formula, space group, system, method, result
Ba2TiS3Se, #71, "(010)-oriented surface, 4.9 Å thin film", PBEsol, EA 3.4 eV
EuFCl, #129, "(100)-oriented surface, 6.0 Å thin film", r²SCAN, EA 1.4 eV
Ir3PtGa4, #123, "(110)-oriented surface, 4.1 Å thin film", HSE06, calculated energy gap 0.0 eV
tristrontium dibismuthide (Sr3Bi2), #164, "(11-20)-oriented surface, 11.2 Å thin film", HSE06, valence band maximum below the vacuum level 3.5 eV